DFT results

1. monoclinic Bi2Sn2Ni3 (Cm, no. 8), under uniaxial strain of +2% in the [100] direction: DFT (PBEsol) cell parameter a 12.68 angstrom, b-axis lattice constant 4.079 angstrom, unit cell dimension c 5.352 angstrom, D_calc 10.32 g cm⁻³, average nearest-neighbor distance 2.624 angstrom, shortest center-to-vertex distance in the Ni coordination polyhedron 2.530 angstrom
2. ordered InTe0.5Se0.5, two-dimensional crystal, ΔL/L0 = +2% along the in-plane direction orthogonal to a shortest lattice vector, other dimensions clamped: hybrid DFT (HSE06) computed electronic band gap 1.85 eV
3. tetragonal W2Ti (I4/mmm, no. 139): revPBE computed electronic band gap 0.00 eV
4. Co2Ni (Cm): vdW-DF-cx net spin moment 1.29 μB per atom
5. Bi2SeTe2, two-dimensional crystal: DFT (PBE) cell parameter a 4.350 angstrom, average nearest-neighbor distance 3.045 angstrom, thickness t measured between outermost atomic centres 7.437 angstrom
6. monoclinic ordered WS1.25Se0.75 (Pm, no. 6), +2% biaxial strain parallel to (001): r2SCAN+D3(BJ) hole effective mass mh* harmonically averaged over directions 0.649 m₀, E(ε) − E(0) 12.57 meV per atom, average in-plane stress (tensile positive) 5.237 GPa
7. trigonal GaBNP (P3m1, no. 156): DFT (r2SCAN) (remark: without LO-TO splitting) ω_max(Γ) 868 1/cm
8. orthorhombic SnHf3O8 (Amm2, no. 38): DFT (PBEsol) (remark: doubtful) hole effective mass mh* harmonically averaged over directions 1.462 m₀
9. cubic Li3As (Fm-3m, no. 225): DFT (PBE) shear modulus (VRH average) 32.33 GPa, Young's modulus (Voigt–Reuss–Hill average) 76.06 GPa, elastic stiffness coefficient c11 57.76 GPa, elastic stiffness coefficient c12 29.87 GPa, elastic stiffness coefficient c44 56.14 GPa
10. tetragonal ordered Ni3Ga0.5Al0.5 (P4/mmm, no. 123), -3% biaxial strain parallel to (001): PET-OMat-S (machine-learned potential) cell volume per atom 11.0 Å^3/atom
11. Zr5CuSn3 (P63/mcm), -1% uniaxial strain along [11-20]: PET-OMAD-S (machine-learned potential) E(ε) − E(0) 1.093 meV per atom, tension-positive uniaxial stress -1.723 GPa
12. hexagonal CuF (P63mc, no. 186): hybrid DFT (HSE06) computed electronic band gap 1.61 eV